DFT results

When a neutral B-site vacancy (site 1 of 2) in β-MoB2 in R-3m, No. 166 (24-atom simulation cell, Mo-rich chemical potentials) is calculated with PBEsol, the E_form is 2.15 eV. We ran r2SCAN on the Cu5Ni (010) surface in C2/m, No. 12 (15.1 Å thin film) (remark: doubtful: it includes the strain energy of another functional's geometry) and found that its surface energy σ is 1.86 J/m². We ran PBE on AlGa4P5 in I-4, No. 82 and found that its c13 is 54.15 GPa, its c33 is 125.2 GPa, its c44 is 63.71 GPa, its Poisson's ratio (Voigt–Reuss–Hill average) is 0.234, its hardness (Vickers, empirical estimate) is 7.604 GPa and its longitudinal wave speed cL in a polycrystal is 6.285 km s⁻¹. When a neutral W-site vacancy in WO3 in Pm-3m, No. 221 (32-atom simulation cell, W-rich chemical potentials) is calculated with SCAN (remark: doubtful: it includes the strain energy of another functional's geometry), the E_form is 19.02 eV. When the Sn2Ag2Sr (100) surface in I4/mmm, No. 139 (4.6 Å thin film) is calculated with LDA, the workfunction is 4.06 eV. When the tetragonal InTe (100) surface in I4/mcm, No. 140 (12.9 Å thin film) is calculated with WC, the E_vac − E_CBM is 4.65 eV. When a thin (001)-oriented layer of TiSi2 (thickness ~7 Å, Al replacing the outermost Si atoms) is calculated with PBEsol, the workfunction is 4.49 eV. When a neutral Ga-on-Al antisite (site 5 of 5) in Ga3Al5As8 in P3m1 (48-atom cell) is calculated with HSE06@PBE, the theoretical widest band gap in the vicinity of the Fermi level is 1.511 eV and the theoretical E_gap (HOMO-LUMO) is 1.511 eV. When Cr substituting for Ti in TiIrO4 in P-421m (1 in 4) is calculated with PBEsol, the electronic DOS in a window of about ±0.4 eV centered on the Fermi energy is 0.396 states/eV per atom, the degree of spin polarisation around EF is 9.07 %, the net spin magnetic moment per cell is 1.531 μB and the largest single-site spin moment (m_max) is 1.983 μB. We ran PBEsol on the Si2CGe (11-20) surface in P3m1, No. 156 (8.6 Å thin film) and found that its mean nearest-neighbor separation is 2.009 Å, its height difference between the highest and lowest nuclei in the film is 8.334 Å and its shortest interatomic distance is 1.825 Å. We ran PBEsol on neutral Si on the Ge site in Si4GeSn3 in R3m, No. 160 (32 atoms per supercell) and found that its electronic DOS in a window of about ±0.4 eV centered on the Fermi energy is 0.148 states/eV per atom. We ran r2SCAN on TaLaBa2O6 in R-3, No. 148 and found that its theoretical widest band gap in the vicinity of the Fermi level is 4.212 eV and its theoretical E_gap (HOMO-LUMO) is 4.212 eV.